Formula	System	Method	Remark	Result
the aqueous cleavage of the Al-P bond of Al(OH)2(H2O)-PH2 (a cluster model of AlP) by water	3 further explicit waters, in pure water, hydrolysis	r2SCAN-D4/SMD//B3LYP-D4	this method missed its lab check; includes the metal's uptake of water; the metal may hold too few waters	ΔG_RC relative to isolated reactants (T = 25 °C) -24.9 kJ mol⁻¹; TS Gibbs energy relative to the separated reactants at 25 °C (Al-P breaks, H transfers) 22.2 kJ mol⁻¹; product-complex free energy at 25 °C, referenced to the free reactants -93.6 kJ mol⁻¹
aqueous reaction Si(NHSiH3)(NH2)2-NHSiH3 + F⁻ + NH4⁺ (Si–N cleavage, silicon nitride cluster model)	3 extra explicit H2O, [preassociated etchant] = 1 M, associative mechanism	ωB97M-V/SMD//B3LYP-D4	this method missed its lab check	ΔG_RC relative to isolated reactants (T = 25 °C) 22.2 kJ mol⁻¹; Gibbs free energy of the first transition state (Si-F bond formation) relative to the separated reactants at 25 °C 48.2 kJ mol⁻¹; Gibbs energy change from the separated reactants to the first intermediate (adduct) at 25 °C 37.5 kJ mol⁻¹; Gibbs energy ΔG of transition state 2 (transfer of hydrogen) relative to the infinitely separated reactants at 25 °C 44.5 kJ mol⁻¹; free energy of intermediate 2 (an adduct) with respect to the isolated reactants at 25 °C 23.9 kJ mol⁻¹; TS3 free energy vs. free reactants (Si-N bond rupture, 25 °C) 33.4 kJ mol⁻¹
HF2⁻ attack on a MoO2(OH)-OMoO2OH cluster representing MoO3 with Mo–O bond rupture in aqueous medium	microsolvated by 2 extra waters, 1 mol/L etchant, metal binds the entering ligand first	ωB97M-V/SMD//B3LYP-D4	this method missed its lab check; includes the metal's uptake of water; the metal may hold too few waters; forms with a further bridge, which can be much lower, were left out	ΔG_RC relative to isolated reactants (T = 25 °C) -18.4 kJ mol⁻¹; Gibbs free energy of the first transition state (Mo-F bond formation) relative to the separated reactants at 25 °C -12.0 kJ mol⁻¹; ΔG of the first intermediate (bond unbroken, new non-aqua ligand on the metal) vs. separated reactants at 25 °C -37.6 kJ mol⁻¹; G_rel of the second TS (H transfer and Mo–F bond formation, 25 °C, zero at the isolated reactants) -21.9 kJ mol⁻¹; ΔG(IM2) relative to isolated reactants (bond unbroken, new metal-bound group other than H₂O, T = 25 °C) -40.3 kJ mol⁻¹; free energy of the H-transfer transition state TS3 relative to the isolated reactants at 25 °C -27.2 kJ mol⁻¹
Al–N bond cleavage in AlF2(H2O)-NHAl(OH)2(H2O) (a cluster model of AlN) by F⁻ in aqueous solution	microsolvated by 3 extra waters, 1 mol/L etchant, metal binds the entering ligand first	r2SCAN-D4/SMD//B3LYP-D4	this method missed its lab check; includes the metal's uptake of water; the metal may hold too few waters; forms with a further bridge, which can be much lower, were left out	ΔG_RC relative to isolated reactants (T = 25 °C) -23.6 kJ mol⁻¹; free energy of activation from the separated reactants to the first transition state at 25 °C (Al–F bond formation with 2 hydrogen transfers) 3.4 kJ mol⁻¹; Gibbs energy with respect to the infinitely separated reactants of the intermediate with the bond intact and a new group other than water coordinated to the metal at 25 °C -44.1 kJ mol⁻¹; ΔG(isolated reactants → transition state 2) for cleavage of the Al–N bond at 25 °C 3.7 kJ mol⁻¹; product-complex free energy at 25 °C, referenced to the free reactants -78.5 kJ mol⁻¹
oxidation by aqueous ClO⁻ of the Si-Si bond at a (100)-like Si(OH)2-Si edge site of the H-terminated Si10 cage model of silicon	concerted oxidation with 3 additional explicit waters, etchant concentration 1 mol L⁻¹	LC-ωPBE-D3(BJ)/SMD//B3LYP-D4	this method missed its lab check	ΔG_RC relative to isolated reactants (T = 25 °C) 15.6 kJ mol⁻¹; Gibbs energy of the transition state relative to the separated reactants (2 Si-O bonds form, Si-Si breaks and O-Cl breaks, 25 °C) 43.9 kJ/mol; product-complex free energy at 25 °C, referenced to the free reactants -472.7 kJ mol⁻¹
the aqueous cleavage of the Si-H bond of SiH2(OH)-H by HF	3 further explicit waters, etchant at 1 mol/L, associative path	r2SCAN-D4/SMD//B3LYP-D4	this method missed its lab check	ΔG_RC relative to isolated reactants (T = 25 °C) 14.9 kJ mol⁻¹; G_rel of the intermediate (adduct, 25 °C, separated reactants as reference) 45.0 kJ mol⁻¹; free energy of the Si–H cleavage/H-transfer transition state TS2 at 25 °C relative to the reactants at infinite separation 45.7 kJ mol⁻¹; product-complex free energy at 25 °C, referenced to the free reactants -82.5 kJ mol⁻¹
the aqueous cleavage of the Ga-P bond of Ga(OH)2(H2O)-PH2 (a cluster model of GaP) by H3PO4	6 further explicit waters, etchant at 1 mol/L, a path on which the metal first binds the new group	r2SCAN-D4/SMD//B3LYP-D4	this method missed its lab check; includes the metal's uptake of water; the metal may hold too few waters	ΔG_RC relative to isolated reactants (T = 25 °C) -30.8 kJ mol⁻¹; Gibbs free energy of the first transition state (Ga-O bond formation) relative to the separated reactants at 25 °C -0.8 kJ mol⁻¹; ΔG of the first intermediate (bond unbroken, new non-aqua ligand on the metal) vs. separated reactants at 25 °C -43.2 kJ mol⁻¹; Gibbs energy ΔG of transition state 2 (transfer of hydrogen) relative to the infinitely separated reactants at 25 °C 9.4 kJ mol⁻¹; ΔG(IM2) relative to isolated reactants (bond unbroken, new metal-bound group other than H₂O, T = 25 °C) -30.7 kJ mol⁻¹; product-complex free energy at 25 °C, referenced to the free reactants -47.1 kJ mol⁻¹
aqueous cleavage of the Ge-H bond of GeH3-H by F⁻ with NH4⁺	with 3 extra waters treated explicitly, 1 mol L⁻¹ preassembled etchant, direct pathway involving no adduct	DLPNO-CCSD(T)/CBS//B3LYP-D4 plus ωB97M-V/SMD solvation	this method missed its lab check	ΔG_RC relative to isolated reactants (T = 25 °C) 30.6 kJ mol⁻¹; Gibbs free energy of activation for Ge–F bond formation, Ge–H bond cleavage and H transfer at 25 °C relative to the separated reactants 163.1 kJ mol⁻¹; product-complex free energy at 25 °C, referenced to the free reactants 54.8 kJ mol⁻¹